Calculated properties

Ba4AlTaO8 [P21/c] / r2SCAN meta-GGA / ΔE_f: -3.20 eV/atom
SrBi2O4 [C2/m] / HSE06+D3 / ΔE_f: -1.75 eV/atom
Ag2Hg3Ga2S2Cl6 [P-1] / HSEsol / ΔE_f: -0.75 eV/atom
TiV6O8F6 [C2/m] / r2SCAN meta-GGA / ΔE_f: -2.97 eV/atom
SrMgZnTeO6 [P-3] / r2SCAN meta-GGA / ΔE_f: -2.11 eV/atom
CuAuSiTe3 [Cm] / r2SCAN meta-GGA / ΔE_f: -0.05 eV/atom
CuBe2BSe4 [I-42m] / HSE06 hybrid DFT / ΔE_f: -0.59 eV/atom
SnGe3S4 [R3] / HSEsol / ΔE_f: -0.26 eV/atom
RhIrSb6 [C2/m] / r2SCAN meta-GGA / ΔE_f: -0.42 eV/atom
Hf5Si3 [I4/mcm] / DFT (PBEsol) / ΔE_f: -0.77 eV/atom; vs experiment: Hf5Si3 (P63/mcm): formation enthalpy -133.5 kcal/mol (298 K)
Mg4CuAg3Sb4 [I-4m2] / r2SCAN meta-GGA / ΔE_f: -0.26 eV/atom
Cu5Si3 [Pbam] / r2SCAN meta-GGA / ΔE_f: 0.09 eV/atom
LiNiAsO4 [P2/c] / r2SCAN+U / ΔE_f: -1.55 eV/atom
Mg2Nb2Ag5In [P4mm] / DFT (PBEsol) / ΔE_f: -0.04 eV/atom
CsZnScS3 [R3m] / r2SCAN+rVV10 / ΔE_f: -1.64 eV/atom
Pd5Au2O8 [P-1] / r2SCAN meta-GGA / ΔE_f: -0.42 eV/atom
Mg7NiO8 [P4/mmm] / r2SCAN+U / ΔE_f: -2.82 eV/atom
Al2(CN2)3 [R-3c] / HSE06 hybrid DFT / ΔE_f: -0.42 eV/atom
MgGa2SiAs4 [I212121] / r2SCAN+rVV10 / ΔE_f: -0.40 eV/atom
Pt2SnO6 [Pm] / HSE06 hybrid DFT / ΔE_f: -0.84 eV/atom
SnSeS [P-3m1] / r2SCAN+rVV10 / ΔE_f: -0.47 eV/atom
NbRuB2 [Pmc21] / DFT (PBEsol) / ΔE_f: -0.52 eV/atom
BiMnGaO5 [P-1] / r2SCAN+U / ΔE_f: -1.79 eV/atom
BeZn8As6 [P21] / r2SCAN meta-GGA / ΔE_f: -0.19 eV/atom